At the transition-state theory on ωB97M-V//r2SCAN+rVV10 level, the etch step (*Si)SiF3 → *SiF + SiF2(g) (SiF2 leaving; once the site has reacted with 2 F2) on Si(100)-(2×1), with one F on each dimer atom (1.18 nm² cell) (remark: r2SCAN+rVV10 missed its lab check on barriers; the products lie above the transition state) shows a log10 k for crossing the barrier at 25 °C (k in s⁻¹) of -22.4, a log10 k for crossing the barrier at 250 °C (k in s⁻¹) of -7.2 and a log10 k for crossing the barrier at 600 °C (k in s⁻¹) of 0.9. At the transition-state theory on r2SCAN+rVV10 level, the etch step (*NH)SiF3 + HF(g) + H2O(g) → *NH2 + H2O(g) + SiF4(g) (HF breaking the last Si-N back bond, with H2O as the proton's relay) on (101)-oriented α-cristobalite SiO<sub>2</sub> with 4.9 single surface silanol groups per square nanometer (1.63 nm² cell) (remark: this method missed its lab check on barriers; a lower path may exist) shows a log10 k (k in s⁻¹, reaction from the adsorbed state, 25 °C) of -0.7, a log10 k (k in s⁻¹, reaction from the adsorbed state, 250 °C) of 4.2 and a log10 k (k in s⁻¹, reaction from the adsorbed state, 600 °C) of 6.8. At the transition-state theory on r2SCAN+rVV10 level, the reaction PH2* → PH* + H* (decomposition of an adsorbed fragment; the group's H moves to a surface Si atom that is two bonds from its site, and its P atom bonds to a surface Ge atom that is two bonds from its site) at the two atoms of one dimer (Si-PH2 and Si-H) on otherwise uncovered Si<sub>0.5</sub>Ge<sub>0.5</sub>(001)-2×1, commensurate with the silicon lattice at −2.0% strain (2.36 nm² cell) (remark: this method missed its lab check on barriers; a state with two lone dangling bonds may have a lower, spin-polarized form; one random arrangement of the alloy; the reference surface relaxed to a lower form) shows a log10 k (k in s⁻¹) at 400 °C of 6.4, a log10 k (k in s⁻¹) at 600 °C of 7.8, a log10 k (k in s⁻¹) at 800 °C of 8.7 and a log10 k (k in s⁻¹) at 1000 °C of 9.4.